Simulation summary

Crystal & Functional & Stretched Ir-F bond length in the TS geometry (bond breaking) [Å] & ν$_{imag}$ of the transition state (magnitude, slab frozen) [cm-1] & net Bader charge on the adsorbate in the activated complex [e] & ZPE correction to the forward barrier [eV] \\
\hline
IrF$_{2}$* → IrF* + F* on Ir(111) & rev-vdW-DF2 & 2.04 & 88 & -0.35 & -0.01 \\